* LiSi3As3 in P63/m: HSE06 theoretical smallest direct band-gap energy Eg,dir 1.84 eV
* Hf2WC3 in C2/m, (131) face: r²SCAN work function Φ 3.4 eV
* MoB in Pnma, (410) face, slab: large: RPBE RPBE adsorption energy of F -0.49 eV
* HgZn3Te4 in Pmc21: the study of doping limits (r2SCAN+rVV10, against HSE06's band edges) p-type pinning level E_pin − E_VBM -0.52 eV, EC − EF at the n-type doping limit 0.52 eV